Computed values

Formula	Space group	Case	Theory	Remark	Result
Pb2TiSnO6	Fm-3m	-	PBEsol	-	volume per atom 12.8 Å^3/atom
AlInLuZr	#99	-	r²SCAN	-	volume per atom 21.6 Å^3/atom
BiHf2SbTi2	#107	-	TPSS	doubtful: it includes the strain energy of another functional's geometry	heat of formation -0.35 eV atom⁻¹
C3Pb7Si2	#156	-	OFR2	-	DOS within ~0.4 eV of E_F 0.398 states/eV per atom
In2MgO6Sn	#164	same cell size and shape as MgGa2SnO6	GW (G0W0@HSE06)	-	computed minimum vertical band gap 3.099 eV; median optical transition energy 11.13 eV
GeHf3O	#63	-	PBEsol	-	volume per atom 15.7 Å^3/atom
Ba3GaIn2Mg3	#189	biaxially strained by +3% in the (11-20) plane, cell otherwise fixed	TM	-	DOS within ~0.2 eV of E_F 1.008 states/eV per atom
Na2SSe	#186	-	PBEsol	-	average electron effective mass 0.34 m_e
Ti2W3	#166	-	PBEsol	-	volume per atom 15.6 Å^3/atom
Ba2Cu2La2S3Se3	#6	+3% (001) biaxial strain	r²SCAN	-	volume per atom 29.1 Å^3/atom
NbSn2Se2S4	C2/m	+1.5% biaxial strain in the (001) plane	LDA	-	computed energy band gap 0.00 eV
Be4Se5TeZn2	#156	+0.5% (0001) biaxial strain	PET-OMAD-S (machine-learned potential)	-	strain energy 0.451 meV per atom; direction-averaged in-plane stress σ_ip (positive for tension) 0.732 GPa
CoNi4	I4/mmm	-	HSE06	-	magnetic moment per atom 1.06 μB/atom
HfZn7	Fm-3m	-	AM05	-	DOS within ~0.2 eV of E_F 0.620 states/eV per atom
Mo2V2STe7	P3m1	-	r2SCAN+D3(BJ)	-	magnetic moment per atom 0.17 μB/atom
CN5Si3Ti3	#156	-	MACE-MPA-0 (machine-learned potential)	without LO-TO splitting	highest phonon wavenumber at q = 0 (without LO–TO splitting) 680 1/cm
CoFe	#164	-	PBEsol	-	heat of formation -0.01 eV atom⁻¹
CLiRu3	#221	-	AM05	-	DOS within ~0.2 eV of E_F 1.263 states/eV per atom
AuCoPd2Sn4	#164	-	r²SCAN	-	K_0 113 GPa
Cu2S2SnTe	#44	-	PBEsol	without LO-TO splitting	highest phonon wavenumber at q = 0 (without LO–TO splitting) 325 1/cm
Al2C2Cr3Mo	#156	-	SCAN	doubtful: it includes the strain energy of another functional's geometry	heat of formation -0.07 eV atom⁻¹
Cd2Mg2S2SeTe	#6	-	HSE06	-	computed minimum vertical band gap 2.146 eV; median optical transition energy 6.664 eV
BN2Sc	#187	-	r2SCAN+rVV10	-	volume per atom 10.2 Å^3/atom
Cr2Ga	#140	-	HSE06	doubtful: it includes the strain energy of another functional's geometry	heat of formation 1.04 eV atom⁻¹